At the optB88-vdW//rev-vdW-DF2 level, the reaction AlH3* + CuCl* → AlH3Cl* + Cu* on Cu(111) (remark: the same calculation in rev-vdW-DF2 missed its lab check; a lower path, on which other bonds change too, may exist; further bonds break past the saddle) shows an activation barrier from the separately adsorbed reactants of 0.22 eV.
At the rev-vdW-DF2 level, the step in which adsorbed Ta(CH₃)₃Cl₂ and adsorbed AlI₂ react to give adsorbed Ta(CH₃)₃Cl and adsorbed AlClI₂ on Al-terminated Al₃Ta(110) (remark: this method missed its lab check; an adsorbed state has a lower form, perhaps behind a barrier; only an estimate, as no saddle converged) shows an activation barrier from the separately adsorbed reactants of 0.33 eV.